DFT results

[r2SCAN+rVV10] methyl-terminated amorphous SiO2 with residual OH (2.8 Si-CH3 and 1.4 OH per nm²), a model of SiOCH, reaction O-H* + RuCpEt(CO)2 → O-Ru(C5H5)(CO)2* + C2H6 (RuCpEt(CO)2 = dicarbonyl(cyclopentadienyl)(ethyl)ruthenium) at a full inhibitor layer of bis(dimethylamino)dimethylsilane (bound by SiMe2(NMe2)2 + H* → SiC4H12N* + C2H7N; 0.7 per nm²), 1.45 nm² periodic slab model (remark: an unconfirmed saddle; one patch of a glass that a learned potential made; the slab may have a lower form): QTAIM charge of the reacting O atom at the transition state = -1.57 e, QTAIM charge of the reacting H atom at the transition state = 0.23 e, QTAIM charge of the reacting Ru atom at the transition state = 0.92 e, QTAIM charge of the reacting C atom at the transition state = -0.19 e
[r2SCAN+rVV10] a-Si3N4 with an areal density of 4.3 per nm² for NH2 and 4.3 per nm² for NH, reaction [C5H7O2]* + Mo(MeCp)(CO)2(NO) → [C5H7O2]Mo(MeCp)(CO)(NO)* + CO (Mo(MeCp)(CO)2(NO) = dicarbonyl(methylcyclopentadienyl)(nitrosyl)molybdenum) at a full inhibitor layer of acetylacetone (enol) (bound by Hacac + NH2* → C5H7O2* + NH3; 3.4 per nm²), less one molecule per cell,, 1.16 nm² periodic slab model (remark: an unconfirmed saddle; one patch of a glass that a learned potential made; the slab has a lower form): QTAIM charge of the reacting O atom at the transition state = -1.20 e, QTAIM charge of the reacting Mo atom at the transition state = 1.71 e, QTAIM charge of the reacting C atom at the transition state = 0.98 e
[r2SCAN+rVV10] bare HfO2(-111) slab of the monoclinic polymorph, reaction MoF6 → MoF5* + F* (dissociative adsorption), 1.31 nm² simulation cell (remark: the saddle covers only a later part of the step): q_B(reacting O, TS) = -1.33 e, q_B(reacting Hf, TS) = 2.74 e, q_B(reacting Mo, TS) = 3.00 e, q_B(reacting F, TS) = -0.77 e
[r2SCAN+rVV10] a-Al2O3 slab with 7.2 surface OH per nm², reaction O-H* + Mo(MeCp)(CO)2(NO) → O-Mo(CO)2(NO)* + MeCpH (Mo(MeCp)(CO)2(NO) = dicarbonyl(methylcyclopentadienyl)(nitrosyl)molybdenum) at a full inhibitor layer of acetylacetone (enol) (bound by Hacac + OH* → C5H7O2* + H2O; 3.6 per nm²), 1.11 nm² periodic slab model (remark: a surface atom is drawn up, over an unknown barrier; an unconfirmed saddle; one patch of a glass that a learned potential made; the slab has a lower form): QTAIM charge of the reacting O atom at the transition state = -1.43 e, QTAIM charge of the reacting H atom at the transition state = 0.33 e, QTAIM charge of the reacting Mo atom at the transition state = 1.80 e, QTAIM charge of the reacting C atom at the transition state = -0.17 e
[r2SCAN+rVV10] amorphous WO3 with 4.1 OH per nm² (a model of tungsten's native oxide), reaction O-H* + MoF6 → O-MoF5* + HF, 1.46 nm² cell (remark: one patch of a glass that a learned potential made): QTAIM charge of the reacting O atom at the transition state = -1.16 e, QTAIM charge of the reacting H atom at the transition state = 0.70 e, QTAIM charge of the reacting Mo atom at the transition state = 3.16 e, QTAIM charge of the reacting F atom at the transition state = -0.69 e
[r2SCAN+rVV10] hydroxylated monoclinic ZrO2(-111), with 4.5 bridging OH per nm², reaction OH* + aniline → NHPh* + H2O (surface group's replacement), 1.33 nm² cell: q_B(reacting O, TS) = -1.24 e, q_B(reacting N, TS) = -1.27 e, q_B(reacting H, TS) = 0.59 e
[r2SCAN+rVV10] Cu2O(100) with 5.6×10¹⁴ cm⁻² bridging OH (copper native oxide model), reaction [C2H3O2]* + Ru(tmm)(CO)3 → [C2H3O2]Ru(tmm)(CO)2* + CO (Ru(tmm)(CO)3 = tricarbonyl(trimethylenemethane)ruthenium) at a full inhibitor layer of acetic acid (bound by AcOH + OH* → C2H3O2* + H2O; 5.6 per nm²), 1.43 nm² periodic slab model (remark: an unconfirmed saddle): QTAIM charge of the reacting O atom at the transition state = -1.23 e, QTAIM charge of the reacting Ru atom at the transition state = 0.90 e, QTAIM charge of the reacting C atom at the transition state = 1.12 e
[r2SCAN+rVV10] a-TiO2 slab with 4.1 surface OH per nm², reaction Ru(tmm)(CO)3 → Ru(tmm)(CO)2* + CO (Ru(tmm)(CO)3 = tricarbonyl(trimethylenemethane)ruthenium) at a full inhibitor layer of trimethoxy(propyl)silane (bound by Si(nPr)(OMe)3 + H* → SiC5H13O2* + CH4O; 2.0 per nm²), 1.46 nm² periodic slab model (remark: one patch of a glass that a learned potential made): QTAIM charge of the reacting O atom at the transition state = -1.09 e, QTAIM charge of the reacting Ru atom at the transition state = 0.86 e, QTAIM charge of the reacting C atom at the transition state = 1.21 e
[r2SCAN+rVV10] a-Ta2O5 slab with 4.7 surface OH per nm², reaction O-H* + HfCl4 → O-HfCl3* + HCl at a full inhibitor layer of (dimethylamino)trimethylsilane (bound by SiMe3(NMe2) + H* → SiC3H9* + C2H7N; 3.9 per nm²), 1.27 nm² periodic slab model (remark: an unconfirmed saddle; one patch of a glass that a learned potential made; the slab has a lower form): QTAIM charge of the reacting O atom at the transition state = -1.32 e, QTAIM charge of the reacting H atom at the transition state = 0.45 e, QTAIM charge of the reacting Hf atom at the transition state = 2.56 e, QTAIM charge of the reacting Cl atom at the transition state = -0.47 e
[r2SCAN+rVV10] clean C54-TiSi2(001), reaction Hacac → acac* + H* (by O-H scission; Hacac = acetylacetone (enol)), 1.57 nm² periodic slab model (remark: other bonds change too; the slab has a lower form): QTAIM charge of the reacting O atom at the transition state = -1.18 e, QTAIM charge of the reacting H atom at the transition state = 0.07 e
[r2SCAN+rVV10] a-InGaZnO4 slab with 6.9 surface OH per nm², reaction O-H* + HfCl4 → O-HfCl3* + HCl, 1.16 nm² periodic slab model (remark: one patch of a glass that a learned potential made; the slab has a lower form): QTAIM charge of the reacting O atom at the transition state = -1.28 e, QTAIM charge of the reacting H atom at the transition state = 0.57 e, QTAIM charge of the reacting Hf atom at the transition state = 2.56 e, QTAIM charge of the reacting Cl atom at the transition state = -0.69 e
[r2SCAN+rVV10] hydroxylated β-Ga2O3(010) surface (5.8 terminal OH nm⁻², 5.8 bridging OH nm⁻²), reaction O-H* + (O)2GaEt* → (O)3Ga* + C2H6 (later ligand exchange; following O-H* + GaEt3 → O-GaEt2* + C2H6 and then O-H* + O-GaEt2* → (O)2GaEt* + C2H6; the grafted Ga is bonded to two O and two OH of the surface), 1.37 nm² simulation cell: q_B(reacting O, TS) = -1.28 e, q_B(reacting H, TS) = 0.41 e, q_B(reacting Ga, TS) = 1.91 e, q_B(reacting C, TS) = -0.42 e
[r2SCAN+rVV10] clean Co(0001) surface, reaction [C5H7O2]* + Ru(tmm)(CO)3 → [C5H7O2]Ru(tmm)(CO)2* + CO (Ru(tmm)(CO)3 = tricarbonyl(trimethylenemethane)ruthenium) at a full inhibitor layer of acetylacetone (enol) (bound by Hacac → C5H7O2* + ½ H2; 2.7 per nm²), 1.47 nm² periodic slab model (remark: an unconfirmed saddle): QTAIM charge of the reacting O atom at the transition state = -1.22 e, QTAIM charge of the reacting Ru atom at the transition state = 0.91 e, QTAIM charge of the reacting C atom at the transition state = 1.12 e
[r2SCAN+rVV10] clean Mo(110) surface, reaction MoO2Cl2 → MoOCl* + O* + Cl* (in which further bonds part too), 1.12 nm² periodic slab model (remark: a structure isn't fully relaxed; other bonds change too): QTAIM charge of the reacting O atom at the transition state = -1.16 e